In₂Ta₃HSe₆ (P6₃/mcm, No. 193) | GGA-PBEsol | density 8.02 g/cm³ | energy above competing phases 37 meV/atom | states at Fermi level 0.28 per eV per atom
Sr18Co12O35 (P1) | r2SCAN+U | bulk modulus 105 GPa
La15MoO16Se4S8 (Pmm2) | r²SCAN | computed band gap 1.18 eV
Bi₂Mg₈O₁₁ (P2₁, No. 4) | r2SCAN+U | bulk modulus 99 GPa
PaON (Pnma, No. 62), C_N | r2SCAN, against HSE06's band edges | peak energy of the acceptor's emission 1.72 eV | defect's classical barrier to capture 1.85 eV
Tc2P (Pnma), (210) surface | r²SCAN | work function 4.79 eV
NaGeB₃ (Cmcm, No. 63), Hᵢ | the study of a defect (r2SCAN+rVV10, against HSE06's band edges) | defect's formation energy in mid-gap, under the growth that favours it 2.18 eV
NaLi₁₅O₈ (F4̄3m, No. 216), (110)-oriented surface | r²SCAN | surface energy 0.69 J/m2
Rh₃GaAs₂ (Pnma, No. 62), (031)-oriented surface | RPBE | adsorption energy of C by RPBE 2.94 eV
Sr₂HfO₄ (P4₂/ncm, No. 138) | PBE0 | computed least direct gap 6.23 eV | density 6.51 g/cm³ | energy above competing phases 8 meV/atom
GdSb8(BF3)2(BF4)5F38 (Cm), (021) surface | r2SCAN+rVV10 (remark: perhaps lowered by a distortion) | surface energy 0.12 J/m2
Hf₂Zr₄Pb₂SnC₄ (R3m, No. 160) | r²SCAN | bulk modulus 110 GPa
Ti4PdZnGa10 (Immm) | r²SCAN | net moment 0.00 μB/atom
Fe₈CuGa (P4/mmm, No. 123) | r²SCAN | volume 12.0 Å³/atom
Ho₂Pt (I4/mcm, No. 140) | r²SCAN (remark: 4f moments left out) | net moment 0.00 μB/atom
Co₃Al₂O₈ (R3̄m, No. 166) | r²SCAN | largest atomic moment 0.21 μB | magnetisation 0.10 T | size of the spin polarisation at Fermi level 100 % | lead of parallel spins over the best other order 4 meV per magnetic atom
Sc2Mg7 (R3m), interstitial H | r²SCAN | change of the cell's net moment with one H atom added 0.00 μB
MnIn(PO₄)₂ (C2/m, No. 12) | r2SCAN+U | energy of formation -2.34 eV/atom
Sc₃AsS₃ (I4₁32, No. 214) | r2SCAN+rVV10 | density 3.44 g/cm³ | energy above competing phases 17 meV/atom | cohesive energy 5.59 eV/atom
Rb8K6Si4Te3F24 (R-3m), (0001) surface | r²SCAN | surface energy 0.14 J/m2
Ba₈V₁₅ReO₄₀(SeO₃)₈ (Pm, No. 6) | r²SCAN | volume 14.2 Å³/atom
PbCd₃Ti₄O₁₂ (R3̄, No. 148), (0001)-oriented surface | r²SCAN | ionization energy 5.39 eV
Mg₃FeGeO₆ (C2, No. 5), (110)-oriented surface | r²SCAN | surface energy 1.15 J/m2
NaAgBeSiS₄ (Pc, No. 7), (010)-oriented surface | r²SCAN | surface energy 0.31 J/m2